Computed values

Task: estimate the MACE-MPA-0 (machine-learned potential) result for LiLaZrTiO6 (P2/m).
Answer: arithmetic mean of the Voigt and Reuss shear moduli 91.85 GPa and Young's modulus (Voigt–Reuss–Hill average) 232.1 GPa